{"compound": "tetragonal Al1 In1 Te2", "space_group": "I4/mcm, #140", "method": "r²SCAN+rVV10", "energy of decomposition releasing solid tellurium [eV per Te atom]": 0.90, "weight loss as tellurium in the first decomposition step [%]": 64.3}
{"compound": "cubic Bi2 Nb3 Te5", "space_group": "I-43m, #217", "method": "r²SCAN+rVV10", "remark": "the crystal is unstable", "energy of decomposition releasing solid tellurium [eV per Te atom]": 0.27}
{"compound": "Ga5As3Te3", "space_group": "Pmm2", "method": "r²SCAN+rVV10", "remark": "the crystal is unstable", "energy of decomposition releasing solid tellurium [eV per Te atom]": -0.10}
{"compound": "defect chalcopyrite ZnGa2Te4", "method": "r²SCAN+rVV10", "energy of decomposition releasing solid tellurium [eV per Te atom]": 0.40, "weight loss as tellurium in the first decomposition step [%]": 17.8}